First-principles data

formula & case & functional & remark & out-of-plane zero-field polarization of the structure in the film's middle (counted from cubic fluorite) [μC/cm²] & electric displacement field in the film's middle [μC/cm²] & out-of-plane strain in the film's middle (relative to the bulk at the same in-plane lattice) [%] & mean out-of-plane polar cation-anion offset in the bulk [Å] \\
\hline
ferroelectric o-phase (Pca21) Hf0.5Zr0.5O2 (001) layer between two grounded Ti-terminated TiN (111) contacts & 8 cation planes thick, ordered alloy, rock-salt TiN strained to fit the film, abrupt single-domain model, polarization counted from cubic fluorite, with Sc in place of all the outermost cations and 1/2 O removed for each outermost cation at its top interface, polarized toward the top interface & r2SCAN+rVV10 & not checked against measurements; the film became distorted at an interface & 48.7 & 47.5 & 0.1 & 0.29 \\